DFT results

Crystal, Space group, Case, Functional, Remark, Result, experimental value
ordered In0.8Ga0.2P, I-4, -, DFT-LDA, -, formation energy -0.26 eV per atom, -
ordered Ca2AsBr0.5I0.5, R-3m, +4.5% shear strain between [11-20] and [1-100], DFT (PBEsol), without LO-TO splitting, highest zone-center phonon frequency 237 cm⁻¹, -
cubic AlN, F-43m, -, AK13, -, computed band gap 4.47 eV, "band gap = 5.34 eV (zinc blende, indirect)"
ordered Cs0.75K0.25H, Cmmm, -, r2SCAN meta-GGA, -, mean electronic relative permittivity 2.825; long-wavelength refractive index (mean over directions) 1.681, -
ordered HfTe0.5Se0.5S4, P-1, -, HSE06+D3(BJ), -, mean electron effective mass 0.21 electron masses, -
cadmium zinc tin selenide CdZnSnSe4, I-4, -1% biaxial strain in the (001) plane, r2SCAN meta-GGA, -, volume 27.2 Å³ per atom, -
Si3C, P-3m1, +1% uniaxial strain along [11-20], GFN1-xTB (tight binding), without LO-TO splitting, highest zone-center phonon frequency 658 cm⁻¹, -
lead magnesium tin sulfide Pb2MgSnS4, P2/m, on the lattice of Pb2MgSnSe4, LDA (VWN), -, computed band gap 0.19 eV, -
ordered In0.5Ga0.5VO4, C2/m, -, HSE06+BSE, -, binding energy of the lowest direct exciton 1.093 eV; energy of the lowest bright exciton 3.758 eV; refractive index at 589 nm with excitons 2.125, -
MoSi2-type Ti2Pd, I4/mmm, +1.5% biaxial strain in the (110) plane, PET-MAD-S 1.6 (machine-learned potential), without LO-TO splitting, highest zone-center phonon frequency 306 cm⁻¹, -
NiPtCu8 intermetallic, P4/m, +1.6% biaxial strain in the (001) plane, EAM (force field), -, "energy relative to the unstrained cell 2.409 meV/atom; mean in-plane stress, positive in tension 1.946 GPa", -
IrSbP, P2_1/c, -, mTASK, doubtful, hole mass (harmonic mean over directions) 0.321 m_e, -
Mg3BeS2Te2, R3m, -, DFT (PBEsol), -, formation energy -0.96 eV per atom, -
ordered Ba0.875Sr0.125O, P-6m2, -, DFT (PBEsol), -, longitudinal speed of sound in a polycrystal 4.354 km/s; transverse speed of sound in a polycrystal 2.225 km/s; elastic Debye temperature 275.9 K, -
TaPtAl intermetallic, Imma, -, PET-OMat-S (machine-learned potential), -, shear modulus (Hill average) 100.7 GPa; Young's modulus (Hill average) 258.6 GPa; Poisson's ratio (Hill average) 0.284; longitudinal speed of sound in a polycrystal 4.862 km/s; transverse speed of sound in a polycrystal 2.670 km/s; elastic Debye temperature 353.2 K, -
Hf2GeN4, I-42d, -1.2% uniaxial strain along [001], r2SCAN meta-GGA, -, "energy relative to the unstrained cell 1.466 meV/atom; uniaxial stress, positive in tension -3.188 GPa", -
Pt5Au intermetallic, P4/mmm, -, HSE06 hybrid DFT, -, computed band gap 0.00 eV, -
Ta2WMo2 intermetallic, I4mm, -, mBEEF, -, density of states within about 0.2 eV of the Fermi level 0.500 states/eV per atom, -
cadmium carbide Cd2C3, C2/m, -, r2SCAN meta-GGA, -, computed smallest direct gap 0.576 eV, -
SnO2, C2/m, -, GLLB-SC, -, computed band gap 4.20 eV, "SnO2 (rutile, P42/mnm): band gap = 3.7 eV (0 K)"
zirconium titanium vanadium nitride ZrTiVN3, P312, -, PET-OMat-S (machine-learned potential), without LO-TO splitting, highest zone-center phonon frequency 586 cm⁻¹, -
tungsten zinc selenide W2ZnSe4, Fd-3m, -, DFT (PBEsol), -, bulk modulus 104 GPa, -
r-BN, -, -1% biaxial strain in the (0001) plane, rev-vdW-DF2, -, "energy relative to the unstrained cell 6.177 meV/atom; mean in-plane stress, positive in tension -11.32 GPa", -
ordered Be2Zr0.5Ti0.5, Immm, -1% biaxial strain in the (001) plane, SOGGA, -, "density of states within about 0.2 eV of the Fermi level 0.531 states/eV per atom; energy relative to the unstrained cell 2.241 meV/atom; mean in-plane stress, positive in tension -2.958 GPa", -